First-principles data

Task: estimate the HISS result for the S-Bi pair (S_Si–Bi_Si) in silicon (Si) (total magnetic moment 0 μB for q = +1 and 1 μB for q = 0) (remark: it has rearranged away from the named sites; such values missed their lab check).
Answer: vertical emission energy for radiative capture of an electron by the defect in charge state +1 0.05 eV, vertical defect-to-conduction-band transition energy, initial charge 0 0.12 eV, E_em for hole capture at q = 0 (vertical, if radiative) 1.30 eV and vertical excitation energy from the VBM to the defect level, initial charge state +1 1.36 eV

Q: What does r2SCAN meta-GGA give for the vacancy-Zn pair (V_Al–Zn_Al) in aluminum nitride (AlN) (spin state with total moment 2 μB for defect charge -2 and 1 μB for defect charge -3, metastable form of the defect at charge -3) (remark: the pair isn't bound at some charges; such energies were too low in their lab check)?
A: The vertical emission energy for radiative capture of an electron by the defect in charge state -2 is 1.80 eV, the vertical defect-to-conduction-band transition energy, initial charge -3 is 2.97 eV, the E_em for hole capture at q = -3 (vertical, if radiative) is 1.94 eV and the vertical excitation energy from the VBM to the defect level, initial charge state -2 is 3.10 eV.